First-principles data

amorphous Si2N2O with 1.7 NH2, 3.4 OH and 3.4 NH per nm², C atom (in C5HF6O2, which has no bond to the surface; bonded to 3 F and C; one of 2 alike) of reacted hexafluoroacetylacetone (enol) (split into C5HF6O2 (with no bond to the surface) and H (on N)), surface coverage 0.85 nm⁻² by r2SCAN ΔSCF on r2SCAN+rVV10 geometries (remark: not checked against measurements; one small patch, and a learned potential made the glass; the surface is metastable, as it has a lower form; other products may be lower) => core-level C 1s binding-energy shift (relative to C bonded to 3 F and C in gaseous Hhfac, 1.34, 1.34, 1.34 and 1.52 Å from its heavy neighbours) -2.58 eV, initial-state part of the C 1s shift (relative to C bonded to 3 F and C in gaseous Hhfac, 1.34, 1.34, 1.34 and 1.52 Å from its heavy neighbours) -1.60 eV, final-state (screening) part of the C 1s shift (relative to C bonded to 3 F and C in gaseous Hhfac, 1.34, 1.34, 1.34 and 1.52 Å from its heavy neighbours) -0.98 eV
gaseous GaH2Cl, name: chlorodihydridogallium by ωB97X-D3(BJ) => Hirshfeld charge on the Ga atom 0.46 e, Hirshfeld charge on each H atom -0.11 e, Hirshfeld charge on the Cl atom -0.24 e
gaseous NiF(dmamp)⁺, doublet, cation of: (1-dimethylamino-2-methyl-2-propoxo)fluoronickel by ωB97X-D3(BJ) => zero-point energy 5.607 eV
an isolated pair of neutral Rb and Sn atoms, lowest electronic state found, relative to the separate atoms by scalar-relativistic CCSD(T) (remark: not checked against measurements) => interaction energy (0.9 Å apart) 354.2 eV, interaction energy (1 Å apart) 227.6 eV, interaction energy (1.1 Å apart) 151.6 eV, interaction energy (1.2 Å apart) 103.7 eV, interaction energy (1.3 Å apart) 72.07 eV, interaction energy (1.4 Å apart) 50.48 eV
interstitial hydrogen in amorphous indium gallium zinc oxide (In:Ga:Zn = 2:1:3), N = 162 atoms, sample 4 by r2SCAN + transition-state theory (remark: a learned potential made the glass; not checked against measurements) => ratio of the proton's diffusivity to the deuteron's (at 100 °C) 2.8, ratio of the proton's diffusivity to the deuteron's (at 200 °C) 2.2, ratio of the proton's diffusivity to the deuteron's (at 300 °C) 1.9, ratio of the proton's diffusivity to the deuteron's (at 400 °C) 1.7
non-crystalline In–Ga–Zn oxide with [In]:[Ga]:[Zn] = 4:1:1, In atom (neighbours O at 2.05, 2.14, 2.16 and 2.25 Å; nearest metal In at 3.38 Å; 1.98 Å from the defect) at an O vacancy (charge +1; the missing O was bonded to 2 In and 1 Ga; nearest metals In at 1.9 Å, In at 2.0 Å, Ga at 2.8 Å, In at 3.2 Å and In at 4.0 Å) by HSE06 on r2SCAN geometries (remark: a learned potential made the glass; it may ionize in a larger cell; this form is never the stable one in HSE06) => net s spin on the atom (in its PAW sphere) 0.059 electrons, net p spin on the atom (in its PAW sphere) 0.046 electrons, net d spin on the atom (in its PAW sphere) 0.008 electrons
an isolated pair of neutral N and Pb atoms, lowest electronic state found, head-on collision, by centre-of-mass energy by scalar-relativistic r2SCAN (remark: not checked against measurements) => distance of closest approach (at 1000 eV) 0.4873 Å, distance of closest approach (at 3000 eV) 0.3251 Å
CH3C(CH)NCHC on the Si-terminated (111) surface of CoSi2 by rev-vdW-DF2 => net Bader charge on the adsorbate -2.10 e, work function change on adsorption (one adsorbate per 1.12 nm²) -0.94 eV, highest harmonic wavenumber of the adsorbate 3056 cm-1